compound, space group, case, functional, result
orthorhombic LaNi2ZnAl4, Immm, carbon interstitial (C(i)), DFT-r2SCAN, binding energy of one added C atom -1.89 eV; volume that one added C atom takes up 8.0 Å³; change of the cell's net moment with one C atom added 0.00 μB
monoclinic BaSr5O6, C2/m, -, DFT-r2SCAN, shear modulus 54 GPa; Young's modulus 135 GPa
Cd2Sn2Sb3As, C2, interstitial Fe, "the study of a defect (r²SCAN+rVV10, against HSE06's band edges)", "defect's formation energy in mid-gap, under the growth that favours it 1.89 eV; interstitial's formation energy in mid-gap, from its element 1.89 eV"
monoclinic ordered In0.75Al0.25N, Cm, -, r²SCANh, calculated band gap 1.37 eV
monoclinic PdSeO4, C2/c, -, r²SCAN+rVV10, density 4.92 g/cm³; energy above competing phases 96 meV/atom; cohesive energy 3.67 eV/atom
NaIn, Fd-3m, (331) surface, DFT-r2SCAN, surface energy 0.44 J/m²
Pb7ZnSn8Te16, Cm, -, HSEsol, density 7.24 g/cm³; energy above competing phases 29 meV/atom
tetragonal Hf2Si, I4/mcm, (111) slab, DFT (LDA), surface energy 2.58 J/m²
tetragonal KTl(CN)4, I41/a, -, "derived from HSE06, and from the study of self-trapping (r²SCAN, with the carrier's self-interaction removed), with any spin-orbit correction", "calculated band gap, with any spin-orbit shift, less the depth of the self-trapped hole's level 1.74 eV"
tetragonal Ta4Nb3Pt, P4/mmm, -, DFT-r2SCAN, adsorption energy of H by r2SCAN -1.12 eV; adsorption energy of OH by r2SCAN -2.232 eV; adsorption energy of H less that of OH by r2SCAN 1.11 eV
Sc2RuSi2, C2/m, -, DFT-PBEsol, volume 16.8 Å³ per atom
monoclinic Ca7MgSc16Se32, C2/m, treated as non-magnetic, HSEsol, volume 24.4 Å³ per atom